DFT results

formula & space group & system & functional & remark & result \\
\hline
CaFI on ZrSSe & - & - & r²SCAN+rVV10 with HSE06 band edges & - & electron barrier from the lower sheet into the upper 3.16 eV \\
monolayer ZrS$_3$ supported on Al(111) & - & - & r²SCAN+rVV10 with HSE06 band edges & this method failed a lab check: a barrier's change between two contacts, against spectra & electron barrier 0.0777 eV; hole barrier 1.95 eV \\
zinc monoarsenide & Pbca & - & r²SCAN & - & net moment 0.00 μB per atom \\
InGaO$_3$(0001) covered by ZnO(0001)A & - & - & r²SCAN+rVV10 & - & work of separation 1.79 J/m²; shortest distance across 1.80 Å; interface dipole -0.118 eV \\
BaNb$_2$O$_6$(010) covered by Cu(100) & - & - & r²SCAN+rVV10 & - & shortest distance across 1.97 Å; interface dipole 0.717 eV \\
NbGa$_3$(001) covered by HfB$_2$(0001), lattice match 2 & - & - & r²SCAN+rVV10 & - & work of separation 4.48 J/m²; shortest distance across 2.75 Å; contact potential 0.166 eV \\
P63/mmc InGaO3(11-20) on Fm-3m AgBr(110), fit 2 & - & - & r²SCAN+rVV10 with HSE06 band edges & - & valence offset (film less substrate) -1.75 eV; conduction offset (film less substrate) -0.400 eV \\
cubic GaN(110) covered by InGaO$_3$(10$\bar{1}$2) & - & - & r²SCAN+rVV10 & - & work of separation 2.44 J/m²; shortest distance across 1.86 Å; interface dipole 1.50 eV \\
zinc-blende GeSi & F-43m & (311) surface & r²SCAN & may be polar & surface energy 1.53 J/m² \\
P212121 As2O5(100) on I-4 ZnGa2Te4(100) & - & - & r²SCAN+rVV10 & - & work of separation 1.21 J/m²; shortest distance across 1.86 Å; interface dipole 0.514 eV \\
NiSi$_2$(110)/CdTe(110) stack & - & - & r²SCAN+rVV10 with HSE06 band edges & this method failed a lab check: a barrier's change between two metals on one substrate & electron barrier 0.252 eV; hole barrier 1.04 eV \\
I4/mmm In(101) on Fd-3m LaPt2(100), fit 2 & - & - & r²SCAN+rVV10 & - & work of separation 2.19 J/m²; shortest distance across 2.68 Å; contact potential 0.0316 eV \\